Simulation summary

zinc-blende ZnS (F-43m), Ti on Zn's site, charge +2, atom: Zn with 4 S at 2.30 to 2.46 Å, 3.9 Å from the defect by PBEsol ΔSCF on r2SCAN geometries (remark: such values missed their lab check, which had only other elements) → core-level Zn 2p binding-energy shift (relative to the perfect crystal) 0.80 eV
Al$_2$O$_3$(0001) (α phase, bare surface), gain peak (mostly the rock of CH3 bonded to N; the highest in wavenumber of 4 such) in the infrared difference spectrum (after less before, reacting groups only, field normal to the surface, 20 cm-1 line width) of the step SiMe2(NMe2)2 → SiMe2(NMe2)* + NMe2*, cell covering 1.4 square nanometres by r2SCAN+rVV10 (remark: not checked against measurements; other bonds also changed, which the equation doesn't show; the product may have lower forms) → infrared intensity gained (per cell, as that of one line of the same height) 27 km/mol
uncovered (111) face of copper, surface Cu atom (bonded to 9 Cu, and to Sc of the adsorbate; level with the adsorbate-free surface's top heavy atom) beside intact adsorbed ScCp3, at a coverage of 1.14/nm² by r2SCAN on r2SCAN+rVV10 geometries (remark: partly dissociated, with a bond stretched by over 18%) → Bader charge of Cu (ground state) -0.19 e, Bader charge of Cu (with the core hole, counting its charge) 0.27 e
clean, 2×1-reconstructed (001) face of silicon, band of the wag of GeH2 bonded to Ge (mixed with the wag of H bonded to Ge and Si; the higher in wavenumber of 2 such; one mode per cell) at the reacting site after the step Ge2H6(g) → Ge2H5* + H* (at the two atoms of one dimer (bare Si and bare Ge)), cell covering 2.4 square nanometres by rev-vdW-DF2 (remark: not checked against measurements; the product may have lower forms) → infrared intensity (per cell, field normal to the surface) 19 km/mol
α-cristobalite SiO$_2$(101) at a hydroxyl coverage of 4.9 nm⁻² (one OH per silanol Si), reaction O-GaEt2* + H2O2 → O-GaEt(OOH)* + C2H6 (co-reactant's ligand exchange; following O-H* + GaEt3 → O-GaEt2* + C2H6; the grafted Ga is bonded to one O and one OH of the surface), calculated in a cell of 1.63 square nanometers by r2SCAN+rVV10 → length of the new Ga-O bond in the product 1.87 Å, length of the new H-O bond in the product 0.98 Å
reaction Ru(Me-amd)2(CO)2* → Ru(Me-amd)2(CO)* + CO* on Ru(0001) precovered with 5.0 CH3 per nm², 1.59 nm² cell, Me-amd: N,N'-dimethylacetamidinate by RPBE//rev-vdW-DF2 (remark: any barrier to entering the layer is left out) → energy of the transition state relative to the gas-phase reactant 2.21 eV
cubic Y2O3 (Ia-3), Ni on Y's site, charge -1, spin 1, on the Y site with 6 O at a mean 2.28 Å, about S6 symmetry, nucleus: Ni with 6 O at 2.24 Å, part of the defect and with the most spin by PBEsol on HSE06 geometries → net spin on the atom (in its Voronoi cell) 1.576 electrons
the second intermediate in the aqueous oxidation of the Ga-P bond of Ga(OH)2(H2O)-PH2 (a cluster model of GaP) by H2O2, no further explicit waters, etchant at 1 mol/L, multistep oxidation; at this point: with the bond whole and a new group other than water on the metal by ωB97M-V/SMD//B3LYP-D4 → Ga-P Wiberg bond order (bond to the leaving group) 0.63, intrinsic atomic orbital charge on the central Ga 1.21 e, intrinsic atomic orbital charge on the leaving P 0.30 e
the reaction SiH4* → SiH3* + H* on Mo(321) precovered with 5.4 Si per nm², 1.11 nm² cell by optB88-vdW//rev-vdW-DF2 (remark: the same calculation in rev-vdW-DF2 missed its lab check on clean surfaces' barriers; the clean surface's value is doubtful) → energy of the transition state less that on the clean surface, both relative to the gas 0.54 eV
a-Ga-Zn-O (cation ratio Ga:Zn = 1:1), O atom (bonded to 1 Ga and 2 Zn; to 2 Ga and 1 Zn without the defect; 2.36 Å from the defect) at an O vacancy (charge +2; the missing O was bonded to 2 Ga and 1 Zn; nearest metals Ga at 1.6 Å, Ga at 2.0 Å, Zn at 2.0 Å, Zn at 3.0 Å and Zn at 3.4 Å) by LAK on r2SCAN geometries (remark: such values missed their lab check; a learned potential made the glass; includes a lasting rearrangement of the glass) → quadrupole coupling C_Q of ¹⁷O 4.48 MHz
4H-SiC, pair made of a Si-on-C antisite defect and the O interstitial, 4H polytype, charge -1, spin 1/2, on the hexagonal site of C, about Cs symmetry, nucleus: Si with 4 C at 1.88 to 1.89 Å, 4.89 Å from the atom with the most spin by HSE06 (remark: this charge is never the stable one; the isotropic part lacks core polarization) → principal ²⁹Si hyperfine value (smallest in size) -23.7 MHz, principal ²⁹Si hyperfine value (middle in size) -24.3 MHz, principal ²⁹Si hyperfine value (largest in size) -30.6 MHz
m-HfO$_2$, pair made of a substitutional Si impurity at the Hf site and a substitutional W impurity at the Hf site, spin-polarized, total moment 2 μB at charge state -2 and 1 μB at charge state -3, not the lowest-energy structure but a metastable one at charge state -2 by HISS (remark: the pair isn't bound at some charges) → mass-weighted displacement ΔQ between the charge states (-2/-3) 1.57 amu^½ Å, largest displacement of an atom between the charge states (-2/-3) 0.15 Å